Computed values

Q: What does r2SCAN+U give for Fe3Na4F12 [P1]?
A: The volume is 12.6 Å³/atom.

Q: What does r2SCAN meta-GGA give for LiCa2Zn [P4/mmm]?
A: The calculated electronic band gap is 0.00 eV.

Q: What does r2SCAN meta-GGA give for Ga4In3Ni3 [Im-3m]?
A: The net magnetic moment μ is 0.00 μ_B/atom.

Task: estimate the r2SCAN+rVV10 result for Mn2Sb3O10 [C2/m].
Answer: volume 11.6 Å³/atom

Q: What does r2SCAN meta-GGA give for CdPt4La [F-43m]?
A: The net magnetic moment μ is 0.00 μ_B/atom.

Task: estimate the r2SCAN+rVV10 result for HfCu2K2S4 [C222].
Answer: calculated electronic band gap 2.39 eV

Q: What does r2SCAN+rVV10 give for Ba2SrP2O8 [R-3m]?
A: The net magnetic moment μ is 0.00 μ_B/atom.

Task: estimate the r2SCAN meta-GGA result for CuSmBaS3 [Cmcm] (remark: 4f levels left out).
Answer: calculated electronic band gap 1.38 eV